DFT results

NiCo₃Mn₂Sc₂ (space group P-4m2) by r²SCAN => net magnetic moment μ 1.19 Bohr magnetons per atom
ordered Hg₀.₈Cd₀.₂O (space group C2) by HSE06+D3 => net magnetic moment μ 0.00 Bohr magnetons per atom